r2SCAN+U predicts that Cr2 F8 Mn1 Zn1 (C2/m, no. 12) has a hole effective density of states (Nv) at 300 K of 3.4e+21 cm^-3, an energy separation to the next valence band of the same spin of 0.01 eV and a magnitude of the VBM offset between spin channels of 1.90 eV.
r2SCAN+rVV10 predicts that CsNpSnSe3 (P21/m) has a hole effective density of states (Nv) at 300 K of 6.6e+19 cm^-3, an energy separation to the next valence band of the same spin of 0.05 eV and a magnitude of the VBM offset between spin channels of 0.93 eV.
r2SCAN+U gives K2CoSi3O8 (P1) a hole effective density of states (Nv) at 300 K of 1.3e+21 cm^-3, an energy separation to the next valence band of the same spin of 0.18 eV and a magnitude of the VBM offset between spin channels of 0.61 eV.
r2SCAN+rVV10 predicts that Cl6 Cu1 Pb2 (P21/c, no. 14) has a hole effective density of states (Nv) at 300 K of 4.2e+20 cm^-3, an energy separation to the next valence band of the same spin of 0.00 eV and a magnitude of the VBM offset between spin channels of 0.15 eV.
r²SCAN gives NaV5Se8 (Cm) a hole effective density of states (Nv) at 300 K of 2e+20 cm^-3, an energy separation to the next valence band of the same spin of 0.05 eV and a magnitude of the VBM offset between spin channels of 0.41 eV.
r2SCAN+U+rVV10 predicts that Ca1 Cl6 Mn2 (C2/m, no. 12) has a hole effective density of states (Nv) at 300 K of 2.4e+20 cm^-3, an energy separation to the next valence band of the same spin of 0.00 eV and a magnitude of the VBM offset between spin channels of 0.92 eV.
r2SCAN+U gives Mn1 O4 Zn3 (Pmn21, no. 31) a hole effective density of states (Nv) at 300 K of 4.5e+19 cm^-3, an energy separation to the next valence band of the same spin of 0.00 eV and a magnitude of the VBM offset between spin channels of 1.16 eV.
r2SCAN+U predicts that NiTi2(PO4)3 (R-3c) has a hole effective density of states (Nv) at 300 K of 3.9e+20 cm^-3, an energy separation to the next valence band of the same spin of 0.00 eV and a magnitude of the VBM offset between spin channels of 2.77 eV.
r²SCAN predicts that La4 O2 S12 Ti5 (Amm2, no. 38) has a hole effective density of states (Nv) at 300 K of 5e+19 cm^-3, an energy separation to the next valence band of the same spin of 0.04 eV and a magnitude of the VBM offset between spin channels of 0.05 eV.
r2SCAN+U gives Cu2Co3Mn3O16 (Cm) a hole effective density of states (Nv) at 300 K of 4.1e+20 cm^-3, an energy separation to the next valence band of the same spin of 0.02 eV and a magnitude of the VBM offset between spin channels of 0.10 eV.
r2SCAN+U predicts that Cr1 F6 V1 (R-3, no. 148) has a hole effective density of states (Nv) at 300 K of 2.6e+21 cm^-3 and an energy separation to the next valence band of the same spin of 0.00 eV.
r2SCAN+rVV10 predicts that Br2 Cl2 Cs2 Cu1 (Cmce, no. 64) has a hole effective density of states (Nv) at 300 K of 8.5e+19 cm^-3, an energy separation to the next valence band of the same spin of 0.05 eV and a magnitude of the VBM offset between spin channels of 0.61 eV.
r²SCAN gives Li2 Pu1 S4 Y1 (P2/m, no. 10) a hole effective density of states (Nv) at 300 K of 5.8e+19 cm^-3, an energy separation to the next valence band of the same spin of 0.05 eV and a magnitude of the VBM offset between spin channels of 1.54 eV.
r2SCAN+U gives Ga1 Mn1 O6 Te1 (C2/c, no. 15) a hole effective density of states (Nv) at 300 K of 4.2e+19 cm^-3, an energy separation to the next valence band of the same spin of 0.21 eV and a magnitude of the VBM offset between spin channels of 0.36 eV.
r2SCAN+U predicts that O5 P1 W1 (Pna21, no. 33) has a hole effective density of states (Nv) at 300 K of 2.1e+20 cm^-3, an energy separation to the next valence band of the same spin of 0.00 eV and a magnitude of the VBM offset between spin channels of 2.05 eV.
r2SCAN+U+rVV10 predicts that Cl6 Cs1 Fe1 Mn1 (P312, no. 149) has a hole effective density of states (Nv) at 300 K of 7.9e+20 cm^-3, an energy separation to the next valence band of the same spin of 0.00 eV and a magnitude of the VBM offset between spin channels of 0.89 eV.